Calculated properties

rhombohedral RbCoS2 (R-3m, No. 166) | r²SCAN | net spin moment: 0.00 μ_B/atom
tetragonal UIr2BeSi (P4/nmm, No. 129) | r²SCAN | net spin moment: 0.00 μ_B/atom
tetragonal KZn2Sb2 (I4/mmm, No. 139) | r2SCAN+rVV10 | net spin moment: 0.00 μ_B/atom
triclinic Ba4TiSi3O12 (P1, No. 1) | HSE06 | net spin moment: 0.00 μ_B/atom
orthorhombic LaAg2 (Imma, No. 74) | PBE | net spin moment: 0.00 μ_B/atom
monoclinic Rb2CuHgBr6 (C2/c, No. 15) | r2SCAN+rVV10 | net spin moment: 0.00 μ_B/atom
orthorhombic Li5TiP3 (Imm2, No. 44) | r²SCAN | net spin moment: 0.00 μ_B/atom
LiOs2O6 (P42/mnm) | r²SCAN | net spin moment: 0.00 μ_B/atom
cubic CsBrCl2 (Pa-3, No. 205) | r2SCAN+rVV10 | net spin moment: 0.00 μ_B/atom
SrRhO3 (Pnma) | r²SCAN | net spin moment: 0.20 μ_B/atom
LiSrBi (P63/mmc) | r²SCAN | net spin moment: 0.00 μ_B/atom
hexagonal PbS (P-62m, No. 189) | PBE | net spin moment: 0.00 μ_B/atom